Computed values

Compound; Case; Method; Remark; Result
Cl/Si(110); neutral S atom on Si's site, 1.25 nm² cell; r2SCAN+rVV10; "includes a rearrangement of the surface; includes the strain of a crowded layer"; mean bond length ⟨d(S–host)⟩ for S at a site in the 6th atomic layer 2.46 Å
(110) diamond surface with H coverage; neutral S atom on C's site, 1.07 nm² cell; r2SCAN+rVV10; "a carrier lies partly on the slab's underside; its electronic state is in doubt; the reference's carrier lies at the surface, so it depends on that one's depth"; "average bond distance ⟨r⟩ to the surrounding host atoms for S in the third atomic plane 1.74 Å; ⟨d(S–host)⟩, layer 4 1.71 Å; average S bond length to host neighbours, 5th atomic layer 1.71 Å"
clean GaN(000-1) with a 2×2 Ga-adatom reconstruction; neutral S atom on N's site, 1.05 nm² cell; r2SCAN+rVV10; "the polar slab has an unscreened field; the reference has a trapped carrier, so it depends on that one's depth"; "mean length of the S atom's bonds to the host (in the top atomic layer (a site that bears an adatom)) 2.41 Å; average length of the S–host bonds at a top-layer threefold site 2.26 Å; average bond distance ⟨r⟩ to the surrounding host atoms for S in the third atomic plane 2.34 Å; average S bond length to host neighbours, 5th atomic layer 2.27 Å"